| Crystal | Symmetry | Theory | Result |
|---|---|---|---|
| rhombohedral ScZnInO<sub>4</sub> | R3m | PBE | elastic constant C<sub>13</sub> 97.63 GPa; elastic constant C<sub>33</sub> 179.9 GPa; elastic constant C<sub>44</sub> 50.18 GPa |
| trigonal Al<sub>3</sub>PAsSb | P3m1 | PBEsol+D3 | elastic constant C<sub>13</sub> 37.29 GPa; elastic constant C<sub>33</sub> 138.2 GPa; elastic constant C<sub>44</sub> 31.49 GPa; ν<sub>VRH</sub> 0.275; empirical-model Hv 5.514 GPa; longitudinal sound velocity v<sub>l</sub> (polycrystalline) 5.755 km/s |
| rhombohedral TiMo<sub>3</sub> | R-3m | PBEsol | elastic constant C<sub>13</sub> 193.9 GPa; elastic constant C<sub>33</sub> 307.6 GPa; elastic constant C<sub>44</sub> 95.07 GPa; direction-averaged ω<sub>p</sub> 7.224 eV; ab-plane unscreened plasma frequency 6.752 eV; c-axis unscreened plasma energy 8.085 eV |
| KTlBr2 | P-3m1 | PBE | elastic constant C<sub>13</sub> 10.62 GPa; elastic constant C<sub>33</sub> 27.28 GPa; elastic constant C<sub>44</sub> 8.74 GPa; ν<sub>VRH</sub> 0.308; longitudinal sound velocity v<sub>l</sub> (polycrystalline) 2.309 km/s; isotropic aggregate V<sub>S</sub> 1.215 km/s |
| trigonal SnSi<sub>5</sub>C<sub>6</sub> | P31m | GFN1-xTB (tight binding) | elastic constant C<sub>13</sub> 81.08 GPa; elastic constant C<sub>33</sub> 434.6 GPa; elastic constant C<sub>44</sub> 94.25 GPa; ν<sub>VRH</sub> 0.246; empirical-model Hv 17.83 GPa; longitudinal sound velocity v<sub>l</sub> (polycrystalline) 9.405 km/s |
| Ge3SSeTe | P3m1, no. 156 | r2SCAN | elastic constant C<sub>13</sub> 22.33 GPa; elastic constant C<sub>33</sub> 28.03 GPa; elastic constant C<sub>44</sub> 29.31 GPa; ν<sub>VRH</sub> 0.231; longitudinal sound velocity v<sub>l</sub> (polycrystalline) 3.501 km/s; isotropic aggregate V<sub>S</sub> 2.071 km/s |
| rhombohedral Li<sub>3</sub>SI | R3 | r2SCAN+D4 | elastic constant C<sub>13</sub> 17.97 GPa; elastic constant C<sub>33</sub> 51.35 GPa; elastic constant C<sub>44</sub> 16.89 GPa; ν<sub>VRH</sub> 0.241; longitudinal sound velocity v<sub>l</sub> (polycrystalline) 4.207 km/s; isotropic aggregate V<sub>S</sub> 2.457 km/s |
| tetragonal NiW | P4/mmm | PBEsol | elastic constant C<sub>13</sub> 223.2 GPa; elastic constant C<sub>33</sub> 370.0 GPa; elastic constant C<sub>44</sub> 169.8 GPa |